intermediate in the aqueous cleavage of the Zn-O bond of Zn(OH)(H2O)2-OZn(OH)(H2O)2 (a cluster model of an oxide of In, Ga, Zn or Sn, such as IGZO or ITO) by H3PO4, 3 further explicit waters, etchant at 1 mol/L, a path on which the metal first binds the new group; at this point: with the bond whole and a new group other than water on the metal; ωB97M-V/SMD//B3LYP-D4; Zn-O WBO (bond to leaving group): 0.18; IAO atomic charge at the Zn centre: 1.56 e; IAO charge on the leaving O: -1.17 e
second transition state in the aqueous cleavage of the Zn-O bond of Zn(OH)(H2O)2-OGa(OH)2(H2O) (a cluster model of an oxide of In, Ga, Zn or Sn, such as IGZO or ITO) by HF2⁻, 3 further explicit waters, etchant at 1 mol/L, a path on which the metal first binds the new group; at this point: Zn-F forms; ωB97M-V/SMD//B3LYP-D4; Zn-O WBO (bond to leaving group): 0.17; IAO atomic charge at the Zn centre: 1.58 e; IAO charge on the leaving O: -0.98 e
the second intermediate in the aqueous cleavage of the Zn-O bond of Zn(OH)(H2O)2-OSn(OH)3 (a cluster model of an oxide of In, Ga, Zn or Sn, such as IGZO or ITO) by HF with H3O⁺, 3 further explicit waters, etchant at 1 mol/L, its parts already together, a path on which the metal first binds the new group; at this point: with the bond whole and a new group other than water on the metal; ωB97M-V/SMD//B3LYP-D4; Zn-O WBO (bond to leaving group): 0.07; IAO atomic charge at the Zn centre: 1.58 e; IAO charge on the leaving O: -0.76 e; new-bond Zn–F Wiberg index: 0.16
intermediate in the aqueous cleavage of the Zn-O bond of Zn(OH)(H2O)2-OIn(OH)2(H2O) (a cluster model of an oxide of In, Ga, Zn or Sn, such as IGZO or ITO) by F⁻, 3 further explicit waters, etchant at 1 mol/L, a path on which the metal first binds the new group; at this point: with the bond whole and a new group other than water on the metal; ωB97M-V/SMD//B3LYP-D4; Zn-O WBO (bond to leaving group): 0.14; IAO atomic charge at the Zn centre: 1.57 e; IAO charge on the leaving O: -1.04 e; new-bond Zn–F Wiberg index: 0.17
intermediate in the aqueous cleavage of the Zn-O bond of Zn(OH)(H2O)2-OZn(OH)(H2O)2 (a cluster model of an oxide of In, Ga, Zn or Sn, such as IGZO or ITO) by H2SO4, 3 further explicit waters, etchant at 1 mol/L, its parts already together, a path on which the metal first binds the new group; at this point: with the bond whole and a new group other than water on the metal; ωB97M-V/SMD//B3LYP-D4; Zn-O WBO (bond to leaving group): 0.19; IAO atomic charge at the Zn centre: 1.56 e; IAO charge on the leaving O: -1.17 e
third transition state in the aqueous cleavage of the Zn-O bond of Zn(OH)(H2O)2-OGa(OH)2(H2O) (a cluster model of an oxide of In, Ga, Zn or Sn, such as IGZO or ITO) by HF2⁻, 3 further explicit waters, etchant at 1 mol/L, a path on which the metal first binds the new group; at this point: Zn-O breaks; ωB97M-V/SMD//B3LYP-D4; Zn-O WBO (bond to leaving group): 0.04; IAO atomic charge at the Zn centre: 1.58 e; IAO charge on the leaving O: -0.91 e
second transition state in the aqueous cleavage of the Zn-O bond of Zn(OH)(H2O)2-OZn(OH)(H2O)2 (a cluster model of an oxide of In, Ga, Zn or Sn, such as IGZO or ITO) by HF2⁻, 3 further explicit waters, etchant at 1 mol/L, a path on which the metal first binds the new group; at this point: Zn-O forms and Zn-O breaks; ωB97M-V/SMD//B3LYP-D4; Zn-O WBO (bond to leaving group): 0.06; IAO atomic charge at the Zn centre: 1.56 e; IAO charge on the leaving O: -1.13 e; forming-bond Zn–O Wiberg index: 0.12